Calculated properties

When the protolytic ligand substitution of MoCl₅(g) with CH₃C(O)OH(g) that produces Mo(CH₃C(O)O)Cl₄(g) and releases HCl(g) is calculated with collision-limit rate theory on ωB97M-V//ωB97X-D3(BJ) (ωB97X-V for some structures) (remark: this method missed its lab check on rates; no saddle was found, and the real rate may be far lower), the log10 of an upper bound on the reaction probability per collision (400 °C, high-pressure limit) is -0.1.
We ran collision-limit rate theory on ωB97M-V//ωB97X-D3(BJ) on the ligand redistribution ZrHCl₃(g) + BH₃(g) → ZrH₂Cl₂(g) + BH₂Cl(g) (remark: not checked against measurements; no saddle was found, and the real rate may be far lower; the pair may be trapped as a complex) and found that its log10 of an upper bound on the reaction probability per collision (100 °C, high-pressure limit) is -14.5, its log10 of an upper bound on the reaction probability per collision (200 °C, high-pressure limit) is -11.3, its log10 of an upper bound on the reaction probability per collision (300 °C, high-pressure limit) is -9.1 and its log10 of an upper bound on the reaction probability per collision (400 °C, high-pressure limit) is -7.6.
When the gas-phase protolysis Cu(P(CH3)3)(acac) + CH3OH → Cu(P(CH3)3)(CH3O) + Hacac (Hacac: acetylacetone (enol), acac: acetylacetonate) is calculated with collision-limit rate theory on ωB97M-V//ωB97X-D3(BJ) (remark: this method missed its lab check on rates; no saddle was found, and the real rate may be far lower), the log10 of an upper bound on the reaction probability per collision (100 °C, high-pressure limit) is -10.6, the log10 of an upper bound on the reaction probability per collision (200 °C, high-pressure limit) is -8.1, the log10 of an upper bound on the reaction probability per collision (300 °C, high-pressure limit) is -6.5 and the log10 of an upper bound on the reaction probability per collision (400 °C, high-pressure limit) is -5.4.
We ran collision-limit rate theory on ωB97M-V//ωB97X-D3(BJ) on the gas-phase protolysis InF3 + CH3CH2OH → In(CH3CH2O)F2 + HF (remark: this method missed its lab check on rates; no saddle was found, and the real rate may be far lower; the pair may be trapped as a complex) and found that its log10 of an upper bound on the reaction probability per collision (100 °C, high-pressure limit) is -3.0, its log10 of an upper bound on the reaction probability per collision (200 °C, high-pressure limit) is -2.6, its log10 of an upper bound on the reaction probability per collision (300 °C, high-pressure limit) is -2.3 and its log10 of an upper bound on the reaction probability per collision (400 °C, high-pressure limit) is -2.1.
When Br + SiH₃N(CH₃)₂ → HBr + SiH₂N(CH₃)₂ (abstraction, gas phase) is calculated with collision-limit rate theory on ωB97M-V//ωB97X-D3(BJ) (remark: no saddle was found, and the real rate may be far lower), the log10 of an upper bound on the reaction probability per collision (100 °C, high-pressure limit) is -1.1, the log10 of an upper bound on the reaction probability per collision (200 °C, high-pressure limit) is -0.6, the log10 of an upper bound on the reaction probability per collision (300 °C, high-pressure limit) is -0.4 and the log10 of an upper bound on the reaction probability per collision (400 °C, high-pressure limit) is -0.3.
We ran collision-limit rate theory on ωB97M-V//ωB97X-D3(BJ) on TiH₃Br + H₂ → TiH₄ + HBr (gas-phase protonolysis) (remark: this method missed its lab check on rates; no saddle was found, and the real rate may be far lower) and found that its log10 of an upper bound on the reaction probability per collision (100 °C, high-pressure limit) is -27.2, its log10 of an upper bound on the reaction probability per collision (200 °C, high-pressure limit) is -21.5, its log10 of an upper bound on the reaction probability per collision (300 °C, high-pressure limit) is -17.8 and its log10 of an upper bound on the reaction probability per collision (400 °C, high-pressure limit) is -15.2.